First-principles data

Calculations on the reaction Mo(CO)6 → Mo(CO)5* + CO* at a full inhibitor layer of benzotriazole (bound by benzotriazole → C6H5N3*; 2.0 per nm²) on clean W(110) surface (supercell area 1.48 nm², p_gas = 10 Pa) with transition-state theory on optB88-vdW//r²SCAN+rVV10 (remark: not checked against measurements; from a constrained structure, not a true saddle; the product can fall back, so it assumes a further step that takes 1 s; with estimated vibrations) yield a log10 of the net rate per site in s⁻¹, ignoring competing reactions (150 °C) of 4.2, a log10 of the net rate per site in s⁻¹, ignoring competing reactions (250 °C) of 1.8 and a log10 of the net rate per site in s⁻¹, ignoring competing reactions (350 °C) of -1.0.
Calculations on wurtzite GaN doped with 50% Sc on the cation sites ((0001) film with εxx = εyy = +1% in the film plane, one Ga24Sc24N48 SQS supercell, all dipoles reversed together via the layered hexagonal structure) with r²SCAN+rVV10 yield a volume per cation site (at the transition state) of 23.49 Å³, a c/a ratio (at the transition state) of 1.360 and a computed band gap (at the transition state) of 1.7 eV.